{"compound": "amorphous In-Zn oxide (In:Zn = 1:2)", "system": "Zn atom (neighbours O at 1.99, 1.99, 1.99 and 2.07 Å; H at 1.78 Å; nearest metal Zn at 2.93 Å; 1.78 Å from the defect) at an O vacancy with one H 2.9 Å away (charge -1; as H on metal; the missing O was bonded to 1 In and 3 Zn; the metals nearest to the vacant site are Zn at 1.5 Å, Zn at 1.6 Å, Zn at 1.9 Å, In at 2.7 Å and In at 2.9 Å)", "method": "HSE06 on r2SCAN geometries", "remark": "such values missed their lab check; a learned potential made the glass; metals trap two of the electrons, and in HSE06 such forms are almost never as stable as charge +1", "QCC C_Q for Zn-67 [MHz]": -12.0, "asymmetry parameter η of the electric field gradient tensor": 0.83}
{"compound": "Ru2Al3", "space_group": "I4/mmm, tetragonal", "system": "nearest-neighbor V_Ru–C_i pair", "method": "LAK + defect scattering theory", "remark": "not checked against measurements; only metastable, as the same atoms are lower as a pair", "isotropic average of the dilute-limit defect resistivity per at.% [μΩ cm per at.%]": 73.3}
{"compound": "α-cristobalite SiO2(101) with 4.9 Q³ silanols/nm²", "system": "surface O atom (bonded to Si, and to Sb of the adsorbate; 0.4 Å below the adsorbate-free surface's top heavy atom) beside the adsorbed product of the step O-Sb(NMe2)2* + H → O-Sb(NMe2)(NMeCH2)* + H2 (earlier: Sb(NMe2)3 binds at O-H and loses NMe2 as HNMe2), 0.61 nm⁻² coverage", "method": "r2SCAN on r2SCAN+rVV10 geometries", "remark": "the product may have lower forms", "O Bader charge (ground state) [e]": -1.47}
{"compound": "pre-reactive complex for the protonolysis reaction Ta(CH3)3Cl2 + CH3SH → Ta(CH3S)(CH3)2Cl2 + CH4 in the gas phase", "system": "spin-zero state", "method": "ωB97X-D3(BJ)", "H-C bond distance (bond that forms during the reaction) [Å]": 2.71, "H-C MBO (bond formed on reaction)": 0.00}